According to r²SCAN+rVV10 on rescaled rev-vdW-DF2 geometries, migration of the H atom deeper into Rh at its (100) surface (weakest-bound atom of a 10.4 atoms/nm² H adlayer (6 per supercell), from its preferred adsorption site to its preferred subsurface site in the top 2.15 Å, others still adsorbed) (remark: not checked against measurements; the saddle leads to a state with another adatom moved) has an overall energy barrier without zero-point correction of 1.13 eV.
According to BEEF-vdW on rescaled rev-vdW-DF2 geometries, H diffusing outward at the Al-terminated γ-phase TiAl(110) surface (indices of the four-atom cell, 1.5 H atoms/nm², from its most stable site 2.15 to 5 Å deep to that up to 2.15 Å deep) (remark: not checked against measurements) has an overall energy barrier without zero-point correction of 0.54 eV.
According to rev-vdW-DF2, outward diffusion of P at the Si/Ti-terminated Ti5Si3(0001) surface (2.1 P atoms/nm², from its most stable site 2.15 to 4.3 Å deep to that up to 2.15 Å deep) (remark: not checked against measurements) has an overall energy barrier without zero-point correction of 3.45 eV, a zero-point energy correction to the barrier of -0.03 eV and a prefactor of the rate constant at 300 °C of 8.1e+12 s⁻¹.
At the rev-vdW-DF2 level, indiffusion of atomic fluorine at the silicon/titanium-terminated TiSi(210) surface (axes b < c < a, 1.0 F atoms/nm², from its most stable site on the surface to that up to 2.15 Å deep) (remark: not checked against measurements) shows an overall energy barrier without zero-point correction of 3.11 eV, a zero-point energy correction to the barrier of 0 eV and a prefactor of the rate constant at 300 °C of 1.2e+12 s⁻¹.
At the RPBE//r²SCAN+rVV10 level, the reaction O-H* + Zr(NEtMe)4 → O-Zr(NEtMe)3* + HNEtMe (first ligand exchange) on hydroxylated hexagonal La2O3(0001) (10.0 OH nm⁻²) (surface cell area 1.20 nm²) (remark: r2SCAN+rVV10 missed its lab check on barriers; crowded by its periodic images; includes a rearrangement after desorption) shows an overall kinetic barrier for reaction and desorption (largest cumulative climb between any state and a later one) of 1.58 eV.
At the RPBE//r²SCAN+rVV10 level, the etch step (*N)(*O)2Si(NH2) + HF(g) + H2O(g) → (*N)(*O)SiF(NH2) + *OH + H2O(g) (HF breaking the Si-O back bond, with H2O as the proton's relay) on amorphous Si2N2O with NH2, OH and NH surface densities of 1.7, 3.4 and 3.4 nm⁻², respectively (1.18 nm² slab cell, reaction at the Si with starting bonds of 1.63 and 1.64 Å to O and 1.71 and 1.72 Å to N, of which the 1.63 Å one is cleaved) (remark: r2SCAN+rVV10 missed its lab check on barriers; a better way to the gas may need less; a higher saddle may lie on the way; a lower path may exist; its edge-sharing tetrahedra may be unusually reactive; one patch of a glass that a learned potential made; one site of one small amorphous model; the surface is metastable, as it has a lower form) shows an overall barrier height (greatest energy of any state above any preceding one, desorption steps included) of 1.36 eV.
At the BEEF-vdW on rescaled rev-vdW-DF2 geometries level, migration of the C atom deeper into Mo at its (111) surface (1.9 C nm⁻², initial state: lowest-energy site ≤ 2.15 Å deep, final state: lowest-energy site 2.15–4.3 Å deep) (remark: the same calculation in rev-vdW-DF2 missed its lab check) shows an overall energy barrier without zero-point correction of 1.62 eV.
According to rev-vdW-DF2//r²SCAN+rVV10, the ligand transfer F* + BI3 → I* + BFI2, which hands I to a top Zn atom (originally bonded to 4 F and 1 O) on surface-fluorinated wurtzite ZnO(10-10), θ(F) = 11.9 nm⁻² (surface unit cell of 1.34 nm²) (remark: r2SCAN+rVV10 missed its lab check on barriers; a higher saddle may lie on the way; the product has a lower form; the surface is metastable, as it has a lower form) has an overall barrier height with desorption, max(E_j − E_i) for state j after state i of 0.59 eV.
At the rev-vdW-DF2//r²SCAN+rVV10 level, the reaction N-H* + MoO2Cl2 → N-MoO2Cl* + HCl (first ligand exchange) on aminated monoclinic HfO2(001), with 3.8 bridging NH2 and 3.8 bridging OH per nm² (surface cell area 1.06 nm²) (remark: r2SCAN+rVV10 missed its lab check on barriers; a higher saddle may lie on the way; a lower path may exist; the path ends above the lowest product, and the step's own rise may be far lower) shows an overall kinetic barrier for reaction and desorption (largest cumulative climb between any state and a later one) of 1.81 eV.
At the ωB97M-V//r²SCAN+rVV10 level, the ligand transfer F* + SiCl2(CH3)2 → Cl* + SiFCl(CH3)2, which hands Cl to a top Hf atom (originally bonded to 6 F) on HfF4 (-111) surface (surface unit cell of 1.78 nm²) (remark: r2SCAN+rVV10 missed its lab check on barriers; a more strongly bound state lies off this path) shows an overall barrier height with desorption, max(E_j − E_i) for state j after state i of 0.49 eV.
According to r²SCAN+rVV10, the ligand transfer F* + Ga(NMe2)3 → NMe2* + GaF(NMe2)2, which hands NMe2 to a top Zr atom (originally bonded to 6 F) on β-phase ZrF4(-111) (surface unit cell of 1.80 nm²) (remark: this method missed its lab check on barriers; a higher saddle may lie on the way; a lower path may exist; a more strongly bound state lies off this path) has an overall barrier height with desorption, max(E_j − E_i) for state j after state i of 1.72 eV.
At the RPBE on rescaled rev-vdW-DF2 geometries level, inward diffusion of F at the Si-terminated IrSi(011) surface (axes b < a < c, the most weakly bound atom of an adsorbed layer of 5.1 F atoms/nm² (4 per cell), with the others left on the surface, from its most stable site on the surface to that up to 2.15 Å deep) (remark: not checked against measurements; a lower route may have been missed) shows an overall energy barrier without zero-point correction of 5.56 eV.
At the RPBE//r²SCAN+rVV10 level, the reaction N-H* + Hf(OMe)4 → N-Hf(OMe)3* + MeOH (first ligand exchange) on β-Si3N4(0001) bearing 6.0 NH2 groups and 6.0 NH groups per nm² (surface cell area 1.50 nm²) (remark: r2SCAN+rVV10 missed its lab check on barriers; the path ends above the lowest product, and the step's own rise may be far lower) shows an overall kinetic barrier for reaction and desorption (largest cumulative climb between any state and a later one) of 1.17 eV.
At the HSE06-D3(BJ)//r²SCAN+rVV10 with a ωB97M-V cluster correction level, the etch step (*Si)2(*SiH)Si• + CCl4(g) → (*Si)2(*SiH)SiCl + CCl3(g) (the dangling bond taking Cl from CCl4) on Si(100)-(2×1), with one H on each dimer atom (1.18 nm² cell) (remark: r2SCAN+rVV10 missed its lab check on barriers; no saddle was found; semilocal DFT tends to lower or remove radicals' barriers; the barrier from the intact adsorbed state is unknown) shows an overall barrier height (greatest energy of any state above any preceding one, desorption steps included) of 0.26 eV.
According to rev-vdW-DF2//r²SCAN+rVV10, the reaction O-H* + Ta(NMe2)5 → O-Ta(NMe2)4* + HNMe2 (first ligand exchange) on hydroxylated monoclinic ZrO2(-111) with 2.3 singly coordinated (terminal) OH, 2.3 bridging OH and 2.3 H2O per nm² (surface cell area 1.33 nm²) (remark: r2SCAN+rVV10 missed its lab check on barriers; the path ends above the lowest product, and the step's own rise may be far lower) has an overall kinetic barrier for reaction and desorption (largest cumulative climb between any state and a later one) of 0.54 eV.
According to r²SCAN+rVV10 on rescaled rev-vdW-DF2 geometries, inward diffusion of H at the Ni/Si-terminated NiSi(010) surface (axes b < a < c, the most weakly bound atom of an adsorbed layer of 10.4 H atoms/nm² (6 per cell), with the others left on the surface, from its most stable site on the surface to that up to 2.15 Å deep) (remark: not checked against measurements) has an overall energy barrier without zero-point correction of 1.18 eV.
At the ωB97M-V//r²SCAN+rVV10 level, the reaction O-H* + SiMe2(NMe2)2 → O-SiMe2(NMe2)* + HNMe2 (first ligand exchange) on OH-terminated amorphous SiO2 (4.1 OH/nm²) (surface cell area 1.45 nm²) (remark: r2SCAN+rVV10 missed its lab check on barriers; a higher saddle may lie on the way; one patch of a glass that a learned potential made; other bonds change too; the path ends above the lowest product, and the step's own rise may be far lower; the saddle covers only a later part of the step) shows an overall kinetic barrier for reaction and desorption (largest cumulative climb between any state and a later one) of 0.97 eV.
At the rev-vdW-DF2//r²SCAN+rVV10 level, the reaction O-H* + Sn(hmds)2 → O-Sn(hmds)* + SiMe3(NHSiMe3) (first ligand exchange; hmds = bis(trimethylsilyl)amido) on hydroxylated rutile SnO2(110) with 4.7 on-top OH and 4.7 bridging OH per square nanometre (surface cell area 1.29 nm²) (remark: r2SCAN+rVV10 missed its lab check on barriers; other bonds change too; sensitive to the slab's thickness; the path ends above the lowest product, and the step's own rise may be far lower) shows an overall kinetic barrier for reaction and desorption (largest cumulative climb between any state and a later one) of 0.83 eV.
At the rev-vdW-DF2//r²SCAN+rVV10 level, the reaction N-H* + Ti(OiPr)4 → N-Ti(OiPr)3* + iPrOH (first ligand exchange) on TiN(111), with a full layer of NH in the places of the next N (0.93 nm² cell) (remark: r2SCAN+rVV10 missed its lab check on barriers; a higher saddle may lie on the way; the path ends above the lowest product, and the step's own rise may be far lower) shows an overall kinetic barrier for reaction and desorption (largest cumulative climb between any state and a later one) of 1.03 eV.
According to HSE06-D3(BJ)//r²SCAN+rVV10, the ligand transfer F* + BCl3 → Cl* + BFCl2, which hands Cl to a top Mg atom (originally bonded to 5 F; already with 1 Cl in place of as many F) on MgF2 (110) surface (surface unit cell of 1.58 nm²) (remark: r2SCAN+rVV10 missed its lab check on barriers; a lower path may exist; the product has a lower form) has an overall barrier height with desorption, max(E_j − E_i) for state j after state i of 1.48 eV.
At the rev-vdW-DF2//r²SCAN+rVV10 level, the ligand transfer F* + SiHCl(CH3)2 → Cl* + SiHF(CH3)2, which hands Cl to a top Al atom (originally bonded to 6 F) on α-AlF3(01-12) at its sixfold site (1.92 nm² cell) (remark: r2SCAN+rVV10 missed its lab check on barriers; a lower path may exist; a more strongly bound state lies off this path; the barrier may be largely the molecule's release from another site; the saddle may be that of another motion) shows an overall barrier height with desorption, max(E_j − E_i) for state j after state i of 1.34 eV.